With rev-vdW-DF2 on r2SCAN+rVV10 geometries, we obtain for the reaction S-S + HCl → S-Cl + H-S of one molecule with one S-S bond in GeS2 (amorphous) (at one 2.06 Å bond picked as typical, with the attacked S bonded to 1 S and 1 Ge, and the leaving S to 1 S and 1 Ge at an angle of 94° to the bond) (remark: not checked against measurements; a learned potential made the glass) an energy of the molecule beside the bond before it reacts (relative to the free gas and the empty glass) of -0.34 eV.